Computed values

1. Cu3InY2 in #99: LAK (remark: doubtful: it includes the strain energy of another functional's geometry) formation energy per atom -0.2 eV per atom
2. Mg2AsPS6 in #146: HSE06+D3(BJ) me* 0.60 m_e
3. MgYAgCu in F-43m: r2SCAN meta-GGA a-axis length 6.805 angstrom, D_calc 5.999 g/cm3, average nearest-neighbor distance 2.947 angstrom
4. PbRh4La4Si3 in #107: HSE06 hybrid DFT mean atomic volume 23 Å^3/atom
5. antiperovskite Sc3InN in Pm-3m, -3% uniaxial strain along [111]: DFT-LDA calculated bandgap 0.0 eV
6. 3R delafossite CuYO2: DFT (PBEsol) formation energy per atom -2.4 eV per atom
7. Al2InScO6 in #164: DFT (PBEsol) bulk modulus 202 GPa
8. NiAs-type palladium monotelluride, -2.25% uniaxial strain along [0001]: DFT (PBEsol) density of states within about 0.2 eV of the Fermi energy 0.513 states/eV per atom, mean Fermi velocity ⟨vF⟩ 5.939 10⁵ m/s, energy relative to the unstrained structure 4.196 meV atom⁻¹, uniaxial tensile stress (negative in compression) -2.937 GPa